First-principles data

Mg_6 cluster on α-cristobalite SiO2(101) with 4.9 single silanols per nm² (prior to any reaction with the substrate) was studied in PBEsol (remark: the same calculation in r2SCAN+rVV10 missed its lab check; may include a change of the surface itself; the flat form isn't level), where its energy difference between heaped or upright and flat-lying structures (former minus latter) equals -0.73 eV.